First-principles data

compound	theory	remark	thermochemical threshold energy at 0 K [eV]
gas-phase dissociative ionization e⁻ + InMe2(OH2) → InMe2 + H2O⁺ + 2 e⁻	PBE0-D3(BJ)//ωB97X-D3(BJ)	not checked against measurements	12.67